Computed values

CsAgPdBr6 [P312] by r2SCAN+rVV10 -> V/N 36.5 Å³/atom
Ca<sub>2</sub>Ni<sub>3</sub>PtAs<sub>4</sub> [No. 115] by r²SCAN -> V/N 16.8 Å³/atom
RbZn4As2P [P4/mmm] by r²SCAN -> V/N 21.7 Å³/atom
K<sub>2</sub>NiF<sub>5</sub> [No. 123] by r2SCAN+U -> V/N 16.1 Å³/atom
CsAcPtO<sub>3</sub> [No. 12] by r²SCAN -> V/N 19.1 Å³/atom
ZnIn<sub>2</sub>SnSb<sub>4</sub> [No. 121] by r2SCAN+rVV10 -> V/N 32.9 Å³/atom
Li<sub>3</sub>AuI<sub>4</sub> [No. 31] by r2SCAN+rVV10 -> V/N 32.1 Å³/atom
WAlSi [No. 43] by r²SCAN -> V/N 14.2 Å³/atom